First-principles data

| Crystal | Space group | Case | lab value | Functional | Remark | e-ph resistivity at 300 K (I ∥ ab) [μΩ·cm] | ρ_ph(300 K) along c [μΩ·cm] | Total EPC strength λ | Conduction-electron mean free path at 300 K [nm] |
|---|---|---|---|---|---|---|---|---|---|
| AuCu | P-6m2 | - | AuCu (Fm-3m): resistivity = 14 μΩ cm (atomically disordered) | PBEsol | - | 3.884 | 3.810 | 0.235 | 21.63 |
| Ti4SbN2S | P-6m2 | fixed Ti4AsN2S cell | - | PBEsol | - | 20.05 | 27.75 | 0.314 | 7.808 |
| WCu5 | P-62m | fixed WRu5 cell | - | PBEsol | - | 38.16 | 43.32 | 0.218 | 6.855 |
| TaPdSi | P-62m | fixed ZrPdSi cell | - | PBEsol | doubtful | 469.0 | 293.9 | 2.930 | 0.721 |